formula  symmetry  case  theory  remark  result  experiment
Al₃YO₆  R-3, rhombohedral  -  MACE-MPA-0 (machine-learned potential)  -  compression modulus 174 GPa  -
CoIrF6  P-3  -  PET-OMat-S (machine-learned potential)  -  V/N 13 A^3/atom  -
GeN  Pnnm, orthorhombic  -  evGW0@r²SCAN  doubtful: the result may owe much to the strain of another method's geometry  theoretical Eg 2.2 eV  -
SnPbMgTe₃  P3m1, trigonal  -  BEEF-vdW  doubtful: the gap is so narrow that the bands may be inverted  harmonic average of the effective mass of holes over crystal directions 0.183 m_e  -
Rh3CuAl4  P4/mmm  -  HSE06  -  V/N 13 A^3/atom  -
Ag2HgGeSSe3  Cm  -  PET-OMAD-S+D3(BJ) (machine-learned potential)  -  enthalpy of formation -0.1 eV atom⁻¹  -
Ga₄Ni₂LuDy  Amm2, orthorhombic  -  HSE06  not the ground state  DOS near EF (about ±0.2 eV) 0.320 states/eV per atom; spin polarization around the Fermi energy -13.09 %; largest single-site spin moment (m_max) 5.069 Bohr magnetons  -
AuNa₂Rb₂Br₂Cl  P2/m, monoclinic  -  PBEsol  -  V/N 33 A^3/atom  -
CmPt2  Fd-3m  at 3 GPa  r2SCAN  without LO-TO splitting  highest-frequency Γ mode without LO–TO splitting 228 cm⁻¹  -
VTaSi  P4/nmm, tetragonal  -  r2SCAN  -  V/N 15 A^3/atom  -
IrRh2CoAl4  R-3m  -  r2SCAN  -  a-axis lattice constant 4.170 Å; cell length c 20.45 Å; density ρ 9.135 g/cc; mean nearest-neighbor separation 2.508 Å  -
elpasolite cesium sodium scandium chloride  -  biaxially strained by +1% in the (001) plane  r2SCAN  doubtful  harmonic average of the effective mass of holes over crystal directions 1.812 m_e  -
TiAg₂Br₆  R-3, rhombohedral  -  r²SCAN+rVV10  doubtful  harmonic average of the effective mass of holes over crystal directions 1.876 m_e  -
HfAu₂Cs₂Se₄  C222, orthorhombic  in the Cs₂Ag₂HfSe₄ lattice  r2SCAN  -  mean nearest-neighbor separation 2.836 Å; ⟨dNN⟩ (Au site, 4-fold coordination) 2.684 Å  -
AlAg₂BaSe₄  I-42m, tetragonal  -  HSE06  -  theoretical Eg 0.0 eV  -
H4SnNI3  R3  -  HSE06  -  V/N 28 A^3/atom  -
cinnabar (HgS)  P3221  at 2 GPa  LDA  -  me* 0.32 m_e  HgS (sphalerite, F-43m) at ambient pressure: electron mass 0.045 m_e
MoNb₃N₄  P-6m2, hexagonal  -  rev-vdW-DF2  -  V/N 10 A^3/atom  -
YSO  Cm, monoclinic  Cm-type order, 82% pairs of dissimilar atoms  PBEsol  -  theoretical Eg 2.4 eV  -
Mg₂PbSnSe₂Te₂  P3m1, trigonal  biaxially strained by -2% in the (0001) plane  TASK  -  me* 0.47 m_e  -
Ge₄SnSTe₄  R-3m, rhombohedral  under 1 GPa  r2SCAN  -  a-axis lattice constant 4.172 Å; cell length c 51.07 Å; density ρ 6.159 g/cc; mean nearest-neighbor separation 2.919 Å; shortest Te nearest-neighbour distance 2.958 Å; longest Te bond length in the first coordination shell 3.115 Å  -
MgPt8  I4/mmm  -  MACE-MPA-0 (machine-learned potential)  -  V/N 16 A^3/atom  -
Ga₂LaAg₃O₆  C2/m, monoclinic  +1% [100] uniaxial strain  PBEsol  -  V/N 14 A^3/atom  -
GaInAs₂  P3m1, trigonal  -  HSE06  -  V/N 26 A^3/atom  -
rutile tin dioxide  -  (100) biaxial strain, ε∥ = -2.25%, ε⊥ = 0  r2SCAN  -  me* 0.24 m_e  unstrained SnO2 (P42/mnm): electron mass 0.3 m_e (density-of-states)
CuIrNb₂Ti₂  P4/mmm, tetragonal  -  r²SCAN+SOC  -  DOS near EF (about ±0.2 eV) 0.888 states/eV per atom  -
Al₃Cu₃MoNb  Pmm2, orthorhombic  -  vdW-DF-C09  -  DOS near EF (about ±0.2 eV) 0.568 states/eV per atom  -
AlNi₂In  P4/mmm, tetragonal  -  WC  -  theoretical Eg 0.0 eV  -
Pt₃SrB  P4mm, tetragonal  -  PBEsol  -  V/N 16 A^3/atom  -
V₂LiNaSe₃S  C2/m, monoclinic  -  PBEsol  doubtful: the gap is so narrow that the bands may be inverted  harmonic average of the effective mass of holes over crystal directions 1.188 m_e  -
Au₄Ni₃  I4/mmm, tetragonal  ferromagnetic (110) planes stacked antiferromagnetically  PBEsol  -  V/N 14 A^3/atom  -
Ga₅NiMoTa  Pmm2, orthorhombic  -  r2SCAN  -  density ρ 9.664 g/cc; mean nearest-neighbor separation 2.596 Å; a-axis lattice constant 3.632 Å; cell parameter along the b axis 3.691 Å; cell length c 8.772 Å; ⟨dNN⟩ (Ta site, 12-fold coordination) 2.799 Å  -